(110) Sc4RhGa3 surface (space group P4/mmm), 11.6 Å slab | HSEsol | work function 4.1 eV
Nb4VC5, (110) surface slab, around 9 Å thick, {321} surface in the parent cubic setting, substitutional Mo on the outermost Nb sites | TM | work function 4.0 eV
(100) TiRu4Ge3 surface (space group I4/mmm), 4.2 Å slab | HSE06 hybrid DFT | work function 4.7 eV
(110) MnCoCdSi surface (space group P4mm), 5.8 Å slab | r2SCAN+rVV10 | work function 4.6 eV
V4CrMn (space group P4/mmm), (110) surface, 6.1 Å film | DFT (PBEsol) | work function 4.8 eV
(10-10) TiCoGe surface (space group P6_3mc), 13.7 Å slab | r2SCAN meta-GGA | work function 4.7 eV
IrRhZn4Si2, (11-20) surface slab, ca. 8 Å thick | vdW-DF-C09 | work function 4.6 eV
(100) Ag2Cu3 surface (space group P4/mmm), 9.7 Å slab | DFT-LDA | work function 4.7 eV
(010) HfPdSb surface (space group Pnma), 10.9 Å slab | r2SCAN+SOC | work function 4.2 eV
(100) SrMnPdAs2 surface (space group I-4m2), 6.2 Å slab | HSEsol (remark: doubtful: this k-mesh is coarse for a metal) | work function 3.9 eV
(001) Co2Ni surface (space group I4_1/amd), 5.2 Å slab | DFT (PBEsol) | work function 4.8 eV
(11-20) NiAgCu3 surface (space group R3m), 3.9 Å slab | r2SCAN meta-GGA | work function 4.4 eV
(001) SrNiGe2 surface (space group Cmcm), 4.2 Å slab | r2SCAN meta-GGA | work function 3.3 eV
(001) Zr5S2 surface (space group C2/c), 6.4 Å slab | BEEF-vdW | work function 3.7 eV
CrMnAl2, (110) surface slab, ca. 10 Å thick | HISS | work function 4.7 eV
(11-20) HfInSe2 surface (space group R3m), 7.2 Å slab | DFT (PBEsol) | work function 4.2 eV
CoPtCuAl5, (110) surface slab, ~8 Å thick, outermost Al replaced by In | MS-PBEl | work function 4.2 eV
WSnS4 (space group Cm), sheet, 1 layer | rVV10 (remark: doubtful) | work function 6.1 eV
Ag2MoBr6, neutral Ag monovacancy (V_Ag) in a sheet, supercell size: 36 atoms | DFT (PBEsol) | work function 5.8 eV
(110) Ca2AuGa surface (space group Fm-3m), 5.1 Å slab | r2SCAN meta-GGA | work function 3.1 eV
(010) PtPdSi2 surface (space group Pmc2_1), 12.0 Å slab | r2SCAN meta-GGA | work function 4.8 eV
SrMgPd, (100) film, about 8 Å thick, with Si for the outermost Pd | HISS | work function 3.7 eV
(010) Sc3CoAg2 surface (space group Cmmm), 20.5 Å slab | HSE06 hybrid DFT | work function 3.4 eV
(100) W2CoPt surface (space group I4/mmm), 3.8 Å slab | DFT (PBEsol) | work function 4.7 eV